Calculated properties

* F on O's site in amorphous In2O3, at an O site originally bonded to In at 2.07 Å, In at 2.08 Å, In at 2.14 Å: r²SCAN (remark: a learned potential made the glass; not checked against measurements; one site in one model) Fermi level, counted upwards from the conduction band minimum, at which the ion takes two electrons and parts into a neutral O vacancy and a distant ion (charge +1) 1.07 eV
* hexagonal La2O3 (P-3m1), Zr(La), charge 0, spin 1/2, about Cs symmetry, nucleus: La with 7 O at 2.32 to 2.79 Å, 3.72 Å from the atom with the most spin: PBEsol on HSE06 geometries (remark: hardly checked against measurements for such a metal; this charge is never the stable one; the isotropic part lacks core polarization) A_iso(¹³⁹La) 48.0 MHz, lanthanum-139 axial hyperfine parameter b (with A∥ = a + 2b) -0.81 MHz
* amorphous In-Ga-Zn oxide (In:Ga:Zn = 1:4:1), Ga atom (bonded to 4 O; 3.92 Å from the defect) at an O vacancy holding one H (charge +1; as H on metal; the missing O was bonded to 3 Ga; nearest metals Ga at 1.8 Å, Ga at 2.0 Å, Ga at 2.5 Å, Ga at 3.4 Å and In at 3.6 Å): r²SCAN (remark: not checked against measurements; a learned potential made the glass; without the cell's charged background, about 0.2 eV higher per unit of positive charge; with the core hole its sign may differ) Ga 1s binding energy shift in the initial-state approximation, relative to the Ga mean in the pristine film 0.33 eV, change in the atom's initial-state Ga 1s binding energy on introducing the defect 0.22 eV
* Ge(100)-(2×1) with one OH and one H on each dimer, all OH on the same side of the dimer row, after replacing 3.1 OH per nm² by F, removal of one surface atom as GeF2(g), lateral cell area of 1.28 nm²: RPBE//r2SCAN+rVV10 (remark: not checked against measurements; an upper bound) removal energy of the most easily removed site found, with surface species providing any ligands 2.58 eV
* intermediate of the gas-phase ligand exchange Ru(CH3)Cp(CO)2 + AlCl3 → Ru(CH3)Cl(CO)2 + AlCpCl2, spin multiplicity 1, containing both the breaking and the forming bonds: ωB97X-D3(BJ) d(Ru–C) for the bond broken by the reaction 2.60 angstrom, MBO of the Ru–C bond that breaks in the reaction 0.50, d(Al–Cl) for the bond broken by the reaction 2.19 angstrom, MBO of the Al–Cl bond that breaks in the reaction 0.83, r(Ru–Cl) for the bond made in the reaction 2.48 angstrom, Ru-Cl Mayer bond order (bond formed by the reaction) 0.44
* rock-salt ZnS doped with 25 at.% Mg (cation basis), relaxed lattice parameters and positions (zero stress), one Zn36Mg12S48 SQS, no configurational averaging: HSE06 on r2SCAN+rVV10 geometries (remark: the same calculation in r2SCAN+rVV10 missed its lab check) total energy relative to the wurtzite structure 464.0 meV per formula unit
* clean bixbyite Y2O3(111), ligand transfer O* + CCl4 → O-CCl3* + Cl*, which hands Cl to a top Y atom (originally bonded to 5 O), lateral cell area of 1.94 nm²: r2SCAN+rVV10 ΔZPE of activation from the adsorbed state -0.02 eV, change in zero-point energy from the separated reactants to the transition state 0.00 eV, zero-point energy change upon adsorption prior to reaction 0.02 eV
* unsupported (100) thin film of fluorite-structured CeO2 (Fm-3m) with 6 cation layers, O-to-N exchange at 3:2, 1× per face per 29 Å² cell: r2SCAN+rVV10 (remark: not checked against measurements) cation-plane spacing d(1–2), numbered from the outermost plane, mean of top and bottom 2.556 angstrom, cation-plane spacing d(2–3), numbered from the outermost plane, mean of top and bottom 2.705 angstrom, cation-plane spacing d(3–4), numbered from the outermost plane, mean of top and bottom 2.712 angstrom
* GaP(110), otherwise clean, reaction AsH2C(CH3)3(g) + CH3* → AsHC(CH3)3* + CH4(g) (exchange with a surface group; the molecule's H atom bonds to the surface group's C atom, and the rest of the molecule stays on the surface) at a surface Ga atom, adsorbate on an adjacent P: H, cell area: 1.25 nm²: HSE06-D3(BJ)//r2SCAN+rVV10 (remark: its k-points omit Γ, so the gap may be too wide) calculated pre-reaction bandgap of the thin slab with surface states included 2.38 eV, energy of the slab's highest occupied state with respect to vacuum prior to reaction -5.88 eV, vacuum-referenced LUMO level of the slab prior to the reaction -3.50 eV, calculated electronic gap of the thin slab model with its surface states in the TS structure 2.44 eV, calculated electronic gap of the thin slab model with its surface states following the reaction and release of any volatile product 2.06 eV, ε_HOMO of the product slab relative to the vacuum level after removal of any volatile product -5.55 eV
* amorphous In-Zn oxide (In:Zn = 1:2), Zn atom (bonded to 4 O; 2.53 Å from the defect) at an O vacancy (charge +2; the missing O was bonded to 2 In and 2 Zn; nearest metals In at 2.4 Å, In at 2.4 Å, Zn at 2.5 Å, Zn at 2.5 Å and Zn at 2.8 Å): HSE06 on r2SCAN geometries (remark: such values missed their lab check; a learned potential made the glass; includes a lasting rearrangement of the glass) C_Q (e²qQ/h) of ⁶⁷Zn -14.2 MHz
* GaAlAs2 (space group P-4m2) in which C replaces 6.25% of the Al atoms (6.8×10²⁰ cm⁻³), neutral dopants arranged periodically in an ordered alloy, fixed undoped r2SCAN cell, without spin-orbit interaction: r²SCAN (remark: not checked against measurements) calculated ⟨E⟩ − Ev of the majority-spin impurity band in the bandgap 1.07 eV, calculated bottom of the majority-spin impurity band in the band gap, measured from the valence band maximum 0.71 eV, calculated upper edge of the majority-spin impurity band in the gap, measured from the valence band maximum 1.18 eV, majority-spin in-gap impurity band (IB) filling factor 89 %, fraction of the majority-spin in-gap impurity band localized on C 21 %, weight on the first coordination shell of C of the majority-spin impurity band (IB) within the bandgap 36 %
* Zn2SnO4 (P4122) with Ga on 6.25% of the Zn sites (1.5×10²¹ cm⁻³), periodic array of neutral dopants, site beside 6 O, at the undoped r2SCAN lattice, site symmetry 2, no spin-orbit coupling: TASK on r2SCAN geometries (remark: not checked against measurements; another form is close in energy, and other methods may prefer it) M_rms·V_cell for dopant scattering of electrons (q = 0.81 Å⁻¹, states 1.69 eV from Ec) 22 eV Å³
* Pt diffusion along the coincidence interface of Cu(111) with Ta-terminated WC-type TaN(0001), matched at 4:3 surface cells, rotated by 30°, TaN strained by -0.6% and -0.6%: RPBE (remark: the same calculation in r2SCAN missed its lab check; an idealized interface; may depend on the cell's width) [-101] diffusion activation energy, migration plus any defect formation 1.25 eV, [1-21] diffusion activation energy, migration plus any defect formation 1.25 eV, minimum activation energy over directions, referenced to bulk diffusion -0.80 eV, lowest grain-boundary diffusion activation energy relative to bulk, including the segregation energy -1.25 eV
* cleavage of the Zn–O bond in the Zn(OH)(H2O)2–OGa(OH)2(H2O) cluster (a model of In, Ga, Zn or Sn oxide, e.g. IGZO or ITO) by aqueous HF2⁻, explicit solvation by 3 further H2O, 1 mol dm⁻³ etchant, mechanism in which the metal first coordinates the new ligand: LC-ωPBE-D3(BJ)/SMD//B3LYP-D4 (remark: this method missed its lab check; another path, with a much lower barrier, may be taken instead; rough, as its top isn't a saddle; the metal has fewer neighbors than in many solids, so may react far more easily than its film; the metal may hold too few waters; ωB97M-V's barriers on metals are below measured ones; forms with a further bridge, which can be much lower, were left out) Gibbs free energy of activation ΔG‡ at 25 °C for the greatest climb from the reactants or any previously reached minimum 22.4 kJ mol⁻¹, log10 k (Eyring, per bond, k in s⁻¹, 25 °C, 1 M etchant) 8.9
* 2H-WS2, N(S), 2H polytype, at the measured lattice, charge 0, C3v symmetry, atom: the defect's N, with 3 W as neighbours: r²SCAN largest eigenvalue of the on-site force-constant matrix (all other atoms held fixed) 18.1 eV/Å², on-site force constant along the intermediate principal axis (all other atoms fixed) 17.8 eV/Å², smallest eigenvalue of the on-site force-constant matrix with all other atoms held fixed 17.4 eV/Å²
* a-Al3O3N, reaction Al-N + NH3 → Al-NH2 + H-N of one molecule with one Al-N bond, one 2.04 Å bond chosen for a low-energy saddle point, first shell 1 O + 3 N around the attacked Al and 4 Al around the leaving N, whose remaining bonds make angles of 107°, 110° and 112° with that bond: rev-vdW-DF2 on r2SCAN+rVV10 geometries (remark: not checked against measurements; a learned potential made the glass; other bonds change too; the search is unsure in glasses with a metal) E(pre-reaction complex) − E(empty glass) − E(free molecule) 1.29 eV